ordered SrPb2O2Br0.5Cl1.5 (P1), -1% (001) biaxial strain / HSE06 / calculated band gap E_g 3.3 eV
Ge4Sn2Te3Se3 (C2/m) / PBEsol / calculated band gap E_g 0.0 eV
CoAu7 (I4/mmm), same cell size and shape as CoPd7 / LDA / calculated band gap E_g 0.0 eV
V4ZnC2As (P-6m2), +1.5% uniaxial strain along [11-20] / HSE12s / calculated band gap E_g 0.0 eV
ordered CuSnP1.5Sb0.5 (C2) / HSE06 / calculated band gap E_g 0.0 eV
ZrSnS2Se2 (P3m1), +1.2% (0001) biaxial strain / HSE06@PBE / calculated band gap E_g 1.4 eV
ordered Ti0.25Zr0.75Rh (Pmmm), same cell size and shape as TiZr3Co4 / WC / calculated band gap E_g 0.0 eV
Ni2CuIn4 (R-3m), on the lattice of Ni2CuSn4 / AM05 / calculated band gap E_g 0.0 eV
ordered Sr0.5Ca0.5CuAl3 (Amm2) / HSE06 / calculated band gap E_g 0.0 eV
BaCaRuInO6 (F-43m), on the lattice of BaCaRuAlO6 / HSE06 / calculated band gap E_g 2.3 eV
Pb3Sn2SeTe4 (Imm2) / r²SCAN / calculated band gap E_g 0.5 eV
Cs2H2Te (C2/c), -1% (010) biaxial strain / HSE06 / calculated band gap E_g 3.5 eV